First-principles data

Crystal & Space group & Case & Method & Remark & ⁶³Cu quadrupole coupling constant C$_Q$ [MHz] \\
\hline
α-alumina & R$\bar{3}$c, rhombohedral & copper–zinc defect pair ($\mathrm{Cu_{i}}$–$\mathrm{Zn_{Al}}$), charge +1, spin 1/2, about C1 symmetry, nucleus: Cu with 6 O at 1.95 to 2.09 Å, 1 Zn at 2.18 Å and 1 Al at 2.28 Å, part of the defect and with the most spin & PBEsol on HSE06 geometries & not checked against measurements & 98.2 \\
wurtzite zinc oxide & P6$_3$mc, hexagonal & silicon–copper defect pair ($\mathrm{Si_{Zn}}$–$\mathrm{Cu_{Zn}}$), charge +2, spin 1/2, about C1 symmetry, nucleus: Cu with 3 O at 1.88 to 1.89 Å, part of the defect and with the most spin & r²SCAN on HSE06 geometries & not checked against measurements & 56.5 \\